{"compound": "monoclinic Bi2 Hg1 Mg2 Na6 O12 Sr1", "space_group": "P2, #3", "method": "DFT (r2SCAN)", "formation energy [eV per atom]": -1.8}
{"compound": "MgIn2I4", "space_group": "P42/mbc", "method": "DFT (r2SCAN)", "formation energy [eV per atom]": -0.8}